LaRh₄Zn₈ (space group I4/mmm, no. 139) by DFT (r2SCAN) => plasma energy 4.28 eV, Fermi velocity v_F (rms) 5.45 ×10⁵ m/s, ρλ 16.3 ×10⁻¹⁶ Ω m², minimum plasma frequency 2.88 eV, max. plasma freq. 4.83 eV, ρλ product along the best axis 13.2 ×10⁻¹⁶ Ω m²
BaAu12Ga6 (space group R-3m) by DFT (r2SCAN) => plasma energy 4.70 eV, Fermi velocity v_F (rms) 7.32 ×10⁵ m/s, ρλ 17.2 ×10⁻¹⁶ Ω m², minimum plasma frequency 4.56 eV, max. plasma freq. 4.98 eV, ρλ product along the best axis 15.7 ×10⁻¹⁶ Ω m²
NRh₂Ti₆ (space group P2₁/c, no. 14) by DFT (r2SCAN) => plasma energy 2.66 eV, Fermi velocity v_F (rms) 2.15 ×10⁵ m/s, ρλ 16.2 ×10⁻¹⁶ Ω m², minimum plasma frequency 2.48 eV, max. plasma freq. 2.97 eV, ρλ product along the best axis 13.3 ×10⁻¹⁶ Ω m²
Pd₂Pt₃Zn (space group Fddd, no. 70) by DFT (r2SCAN) => plasma energy 3.88 eV, Fermi velocity v_F (rms) 2.71 ×10⁵ m/s, ρλ 10.4 ×10⁻¹⁶ Ω m², minimum plasma frequency 3.44 eV, max. plasma freq. 4.36 eV, ρλ product along the best axis 8.86 ×10⁻¹⁶ Ω m²